Calculated properties

Task: estimate the r2SCAN result for GB diffusion of Cl in fcc Rh, Σ9 (114)[1-10] symmetric tilt boundary (remark: this method missed its lab check).
Answer: Em of the substitutional Cl–Rh vacancy pair along [1-10] 1.51 eV, Em of the substitutional Cl–Rh vacancy pair along [22-1] 1.89 eV and activation energy for migration of the Cl interstitial or interstitialcy along [1-10] 0.92 eV

Task: estimate the HSE06 result for the complex formed by a C substitutional on O and a Na interstitial defect in quartz (silicon(IV) oxide) in P3₂21 (ground-state structure at each charge state q) (remark: the supercell may bias an open shell's anisotropy; not checked against measurements).
Answer: defect level E(0/-1) − Ev, hydrostatic strain with ΔV/V₀ = -1.5% 4.331 eV, defect level E(0/-1) − Ev, hydrostatic strain with ΔV/V₀ = +1.5% 4.327 eV, Fermi level above EV at which the stable charge state changes between 0 and -1, with -2% biaxial strain in the (001) plane 4.327 eV, Fermi level above EV at which the stable charge state changes between 0 and -1, for the lowest-energy defect orientation at -1% strain under uniaxial stress along [100] 4.329 eV and Fermi level above EV at which the stable charge state changes between 0 and -1, for the lowest-energy defect orientation at +1% strain under uniaxial stress along [100] 4.327 eV

Task: estimate the ωB97X-V result for the transition state of the gas-phase ligand exchange WHBr4 + SiH4 → WH2Br3 + SiH3Br (doublet path).
Answer: Si···Br separation in the nascent bond 2.54 Å and MBO of the forming Si–Br bond 0.61

Task: estimate the HSE06 result for the complex formed by a Ca substitutional on Hf and a H interstitial defect in monoclinic hafnium(IV) oxide (μ_tot(q = 0) = 1 μB, μ_tot(q = -1) = 0 μB) (remark: one charge is never the lowest (negative U); such energies were too low in their lab check).
Answer: vertical photoluminescence energy for electron capture at charge 0 3.48 eV

Q: What does a mean-field microkinetic model on rev-vdW-DF2 (worse than guessing on published processes) give for thermal Ni ALD on Ni(111) (Ni(acac)2 + SiH(CH₃)₃) (doses: 10 Pa for 2 s then 100 Pa for 10 s, with 5 s purges, acac: acetylacetonate) (remark: this model missed its lab check; may miss an oxide, with no Hubbard U; the model has no sink for the precursor's carbon, so any that stays limits growth; no growth of Ni, with solid C favoured; that may be false, as this functional puts deposition too far uphill)?
A: The net growth per cycle (GPC) of Ni at 100 °C is 0.00 atoms/nm², the net growth per cycle (GPC) of Ni at 200 °C is 0.00 atoms/nm², the net growth per cycle (GPC) of Ni at 300 °C is 0.00 atoms/nm² and the net growth per cycle (GPC) of Ni at 400 °C is 0.00 atoms/nm².

Q: What does HSE06 give for the complex formed by a B substitutional on Si and a N-on-O antisite in sinoite (disilicon dinitride oxide) (ground-state structure at each charge state q) (remark: the supercell may bias an open shell's anisotropy; not checked against measurements)?
A: The defect level E(+1/0) − Ev, hydrostatic strain with ΔV/V₀ = -1.5% is 0.826 eV, the defect level E(+1/0) − Ev, hydrostatic strain with ΔV/V₀ = +1.5% is 0.929 eV, the Fermi level above EV at which the stable charge state changes between +1 and 0, with -2% biaxial strain in the (001) plane is 0.803 eV, the Fermi level above EV at which the stable charge state changes between +1 and 0, with +2% biaxial strain in the (001) plane is 1.139 eV, the (+1/0) charge transition level above the VBM at -1% strain under uniaxial stress along [100] is 0.857 eV and the (+1/0) charge transition level above the VBM at +1% strain under uniaxial stress along [100] is 0.894 eV.

Task: estimate the rev-vdW-DF2 result for Al(CH3CH(CH2)CH3)3 adsorbed on Al-terminated RuAl(100) precovered with 14.9 Al per nm² (slab area 1.61 × 10⁻¹⁴ cm² per cell) (remark: this method missed its lab check on clean surfaces; an adsorbed state may be short-lived; the layer is metastable; the clean surface was searched harder than the layer; it binds differently on the clean surface).
Answer: change in adsorption energy relative to the clean surface (positive = weaker binding) 0.49 eV

Q: What does r2SCAN give for a Bi substitutional on Y in cubic yttrium sesquioxide in Ia-3 (Y site, CN = 6 (O), d_avg = 2.28 Å, M = 1 μB (q = +1), 0 μB (q = 0)) (remark: one charge is never the lowest (negative U); such energies were too low in their lab check)?
A: The vertical photoluminescence energy for electron capture at charge +1 is 2.69 eV and the vertical electron photoionization energy of the defect in charge state 0 is 4.52 eV.